Computed values

formula	symmetry	system	expt.	method	remark	result
GaSi23	Pm-3n	(111) surface, ending in Si over 3 Si and, on the other side, ending in Si over Ga and 3 Si	-	DFT (r2SCAN)	-	average surface energy 1.05 J/m²; mean direction-averaged surface stress (tensile positive) -0.7 N/m
triclinic MgMoO$_{4}$·H$_{2}$O	P-1, no. 2	small hole polaron	-	DFT (r2SCAN)	-	energy gain upon self-trapping 0.91 eV; height of the level above the top of the valence band 3.12 eV; distortion energy E$_{dist}$ 2.21 eV
monoclinic ordered Hf$_{0.5}$Zr$_{0.5}$O$_{2}$	Pc, no. 7	lanthanum-silicon pair (La$_{\mathrm{Hf}}$–Si$_{\mathrm{Hf}}$), ordered alloy	-	hybrid DFT (HSE06)	-	pairing energy for neutral defects (positive = bound) 0.99 eV
yavapaiite-type BaGe(PO$_{4}$)$_{2}$	-	germanium vacancy (V$_{\mathrm{Ge}}$)	-	hybrid DFT (HSE06)	-	triple acceptor level (2−/3−) above E$_{v}$ 2.87 eV; triple acceptor level (2−/3−) below E$_{c}$ 3.67 eV; transition level (3−/4−) above E$_{v}$ 3.26 eV; transition level (3−/4−) below E$_{c}$ 3.28 eV
tetragonal Al1 Ba1 F1 O4 Sr2	I4/mcm, no. 140	-	-	DFT (r2SCAN)	-	ΔE$_{f}$ -3.36 eV/atom
cubic perovskite BaNbO3	Pm-3m	neutral Nb vacancy, Nb-rich	-	DFT (r2SCAN)	-	E$_{f}$ 1.67 eV
CuPt-ordered InAs$_{0.5}$P$_{0.5}$	R3m, no. 160	indium vacancy (V$_{\mathrm{In}}$), under growth conditions most conducive to the defect, on the 3a site at (0, 0, 0)	-	r²SCAN+rVV10 with HSE06 band edges	further charges may be stable	formation energy at the VBM for charge state +1 1.76 eV; formation energy at the VBM for charge state -1 3.64 eV; formation energy at the VBM for charge state -2 4.08 eV; formation energy at the VBM for charge state -3 4.74 eV
rhombohedral H1 K1 N1 O2 P1 (10-11) surface	R-3, no. 148	O-terminated, with KO beneath	-	DFT (r2SCAN)	-	outward displacement of the outermost O atoms relative to the slab centre -0.09 angstrom
monoclinic Ca2 Ni1 O6 W1 (001) surface	P2$_{1}$/c, no. 14	terminated by half a layer of Ca$_{2}$O$_{2}$, with 2 O beneath, from the bulk band edges	-	hybrid DFT (HSE06)	-	IP 5.01 eV
hexagonal Te	P6$_{3}$mc, no. 186	-	Te (A8, P3121): density 6.235 g/cm³ (293 K); Te (P3121): cohesive energy 1.99 eV per atom (heat of sublimation); Te (amorphous): formation enthalpy 2.7 kcal/mol (298 K, amorphous precipitate)	r²SCAN+rVV10	-	E_above_hull 82 meV atom⁻¹; cohesive energy 2.42 eV/atom; mass density 6.31 g/cm3; DFT+SOC formation energy 0.085 eV/atom
cubic Co4 Mg1 Sc1 (100) surface	F-43m, no. 216	terminated by 2 Co, with Sc beneath	-	DFT (r2SCAN)	-	work function Φ 4.23 eV
tetragonal Ag2 Ce1 Ge2 (103) surface	I4/mmm, no. 139	Ag-terminated, with Ge beneath	-	DFT (r2SCAN)	-	outward displacement of the outermost Ag atoms relative to the slab centre -0.32 angstrom
triclinic Bi25 Ga1 O39	P1, no. 1	nitrogen at the oxygen position (N$_{\mathrm{O}}$), 1a site at (0.32, 0.53, 0.42)	-	hybrid DFT (HSE06)	-	donor level (+/0) above E$_{v}$ 0.42 eV; donor level (+/0) below E$_{c}$ 3.01 eV; acceptor level (0/−) above E$_{v}$ 0.92 eV; acceptor level (0/−) below E$_{c}$ 2.51 eV
InGaO3	R-3	Ga vacancy	-	r²SCAN with HSE06 band edges	-	unpaired-spin count for q = -2 1; unpaired-spin count for q = -3 0.00
monoclinic ZrO$_{2}$	P2$_{1}$/c, no. 14	aluminum-hydrogen pair (Al$_{\mathrm{Zr}}$–H$_{\mathrm{i}}$)	-	hybrid DFT (HSE06)	the host may rearrange around Al_Zr–H_i(+2)	double donor level (2+/+) above E$_{v}$ 0.24 eV; double donor level (2+/+) below E$_{c}$ 4.97 eV
monoclinic Br6 Np1 Rb1	C2/m, no. 12	-	-	r²SCAN+rVV10	-	E_above_hull 48 meV atom⁻¹; cohesive energy 3.33 eV/atom; mass density 4.64 g/cm3; DFT+SOC formation energy -1.518 eV/atom